free-standing (010) slab of nonpolar orthorhombic (Pbcn) ZrO2 with 6 cation layers, indexed on a 5.0 × 5.6 × 5.2 Å cell, with 2 H2O taken up on each face per 26 Å² cell by LDA on r²SCAN+rVV10 geometries (remark: the same calculation in r2SCAN+rVV10 missed its lab check; the Pbcn crystal isn't quite a minimum; the bare film is only metastable; it may have no barrier to the lower form; only metastable) → reaction energy per H2O taken up by the bare film (negative if exothermic) -2.469 eV